{"compound": "silicon (Si)", "system": "gold–carbon defect pair (Au_Si–C_Si), charge -1, spin 1, about C3v symmetry, nucleus: C with 3 Si at 1.92 Å and 1 Au at 2.26 Å, part of the defect, 2.26 Å from the atom with the most spin", "method": "DD-PBE0 on HSE06 geometries", "isotropic ¹³C hyperfine coupling constant [MHz]": -4.00, "axial component b of the carbon-13 hyperfine tensor (A∥ = a + 2b) [MHz]": -1.18, "integrated spin magnetization in the atom's Voronoi volume [electrons]": 0.027}
{"compound": "freestanding (110)-oriented film of rocksalt MgO (Fm-3m, 10 cation layers thick)", "system": "2×2 cell, with 2 NH3 taken up on each face per 50 Å² cell", "method": "r2SCAN+rVV10", "remark": "not checked against measurements", "bond length averaged over cation layer 1 as counted from each of the two surfaces [Å]": 2.061, "bond length averaged over cation layer 2 as counted from each of the two surfaces [Å]": 2.068, "bond length averaged over cation layer 3 as counted from each of the two surfaces [Å]": 2.096, "bond length averaged over cation layer 4 as counted from each of the two surfaces [Å]": 2.092, "bond length averaged over cation layer 5 as counted from each of the two surfaces [Å]": 2.094}
{"compound": "RuO4 adsorbed on α-quartz SiO2(0001) with 9.7 geminal silanols per nm²", "system": "coverage 0.70 per nm², intact", "method": "HSE06-D3//r2SCAN+rVV10", "remark": "the same calculation in r2SCAN+rVV10 missed its lab check", "adsorption energy (negative if bound) [eV]": -0.38}
{"compound": "1,3-cyclohexadiene adsorbed on Rh(111)", "system": "1.01 nm² cell, chd: 1,3-cyclohexadiene", "method": "rev-vdW-DF2", "remark": "a forced packing, past saturation", "eΦ at an adsorbate coverage of 4.0 per nm² [eV]": 3.60, "average Bader charge per adsorbate at a coverage of 4.0 nm⁻² [e]": -0.23}
{"compound": "H3O⁺-mediated hydrolytic rupture of the Hf–N bond of the oxidized hafnium nitride surface model Hf(OH)3-NH2 in aqueous acid", "system": "3 further explicit waters, etchant at 1 mol/L, hydrolysis", "method": "B3LYP-D4/C-PCM", "remark": "this method missed its lab check; the metal has fewer neighbors than in many solids, so may react far more easily than its film; the metal may hold too few waters; ωB97M-V's barriers on metals are below measured ones", "Gibbs free energy rise ΔG (25 °C, between the two barrier-defining points of ωB97M-V) [kJ mol⁻¹]": 47.1}
{"compound": "gas-phase reaction CH3CHCCCH2 → CH2CCCH + CH3", "method": "PBE0-D3(BJ)", "remark": "not checked against measurements", "reaction enthalpy at 298 K [kJ mol⁻¹]": 348.8, "entropy change of the reaction at 298 K and 1 bar [J/(mol K)]": 166}
{"compound": "Hf(NEtMe)4 adsorbed on β-Si3N4(0001) with 6.0 F and 6.0 NH per nm²", "system": "coverage 0.67 per nm², intact", "method": "rev-vdW-DF2//r2SCAN+rVV10", "remark": "not checked against measurements", "adsorption energy (negative if bound) [eV]": -0.63}
{"compound": "reaction Co(EtCp)2(g) → Co(s) + 5/3 cyclo[C(CHCH3)CHCHCHCH](g) + 7/6 C2H4(g)", "method": "r2SCAN+rVV10//rev-vdW-DF2", "remark": "this method missed its lab check, putting depositions too far uphill", "reaction energy without zero-point or thermal corrections [eV]": 2.32, "free energy change of the reaction at 200 °C, 1 bar of each gas [eV]": 0.65, "free energy change of the reaction at 300 °C, 1 bar of each gas [eV]": 0.33, "free energy change of the reaction at 400 °C, 1 bar of each gas [eV]": 0.02}